First-principles data

| crystal | symmetry | case | functional | E_f [eV per atom] |
|---|---|---|---|---|
| ZrNb₃O₆ (zirconium niobium oxide) | R-3 | non-spin-polarized | r²SCAN | -2.88 |